Calculated properties

Formula, Symmetry, Case, Theory, Electron effective mass [m_e], lab value
Al2BiO6Sc, No. 146, +3% equibiaxial strain in (0001), r2SCAN meta-GGA, 0.61, -
cadmoselite (cadmium selenide), -, under 2 GPa, DFT-LDA, 0.06, CdSe (P63mc) at ambient pressure: electron mass 0.13 m_e (mean value)